Q: What does scalar-relativistic LDA give for a two-atom system of uncharged Ge and Ag in free space (b = 0 trajectory on the lowest electronic state found, as a function of relative translational energy) (remark: not checked against measurements)?
A: The distance of closest approach at 1 eV is 1.798 Å, the distance of closest approach at 3 eV is 1.715 Å, the distance of closest approach at 10 eV is 1.553 Å, the distance of closest approach at 30 eV is 1.351 Å, the distance of closest approach at 100 eV is 1.105 Å and the distance of closest approach at 300 eV is 0.875 Å.

Task: estimate the scalar-relativistic Hartree-Fock result for an isolated pair of neutral As and Ir atoms (lowest electronic state found, head-on collision, by centre-of-mass energy) (remark: not checked against measurements).
Answer: distance of closest approach at 1000 eV 0.677 Å and distance of closest approach at 3000 eV 0.501 Å

Q: What does scalar-relativistic Hartree-Fock give for a two-atom system of uncharged He and O in free space (b = 0 trajectory on the lowest electronic state found, as a function of relative translational energy) (remark: not checked against measurements)?
A: The distance of closest approach at 1000 eV is 0.1228 Å and the distance of closest approach at 3000 eV is 0.0556 Å.

Task: estimate the scalar-relativistic PBE0 result for a two-atom system of uncharged Al and Sc in free space (b = 0 trajectory on the lowest electronic state found, as a function of relative translational energy) (remark: not checked against measurements).
Answer: distance of closest approach at 1000 eV 0.4264 Å and distance of closest approach at 3000 eV 0.2688 Å

Task: estimate the scalar-relativistic CCSD(T) result for an isolated pair of neutral B and V atoms (lowest electronic state found, head-on collision, by centre-of-mass energy) (remark: not checked against measurements).
Answer: distance of closest approach at 1 eV 1.387 Å, distance of closest approach at 3 eV 1.282 Å, distance of closest approach at 10 eV 1.102 Å, distance of closest approach at 100 eV 0.694 Å, distance of closest approach at 300 eV 0.497 Å and distance of closest approach at 1000 eV 0.3083 Å

Q: What does scalar-relativistic ωB97M-V give for a two-atom system of uncharged Zn and In in free space (b = 0 trajectory on the lowest electronic state found, as a function of relative translational energy) (remark: not checked against measurements)?
A: The distance of closest approach at 1000 eV is 0.628 Å and the distance of closest approach at 3000 eV is 0.4536 Å.

Task: estimate the scalar-relativistic LDA result for a two-atom system of uncharged I and Hg in free space (b = 0 trajectory on the lowest electronic state found, as a function of relative translational energy) (remark: not checked against measurements).
Answer: distance of closest approach at 1 eV 2.148 Å, distance of closest approach at 3 eV 2.024 Å, distance of closest approach at 10 eV 1.810 Å, distance of closest approach at 30 eV 1.569 Å, distance of closest approach at 100 eV 1.287 Å and distance of closest approach at 300 eV 1.038 Å

Task: estimate the scalar-relativistic r2SCAN result for an isolated pair of neutral Lu and Ir atoms (lowest electronic state found, head-on collision, by centre-of-mass energy) (remark: not checked against measurements).
Answer: distance of closest approach at 300 eV 0.977 Å, distance of closest approach at 1000 eV 0.756 Å and distance of closest approach at 3000 eV 0.577 Å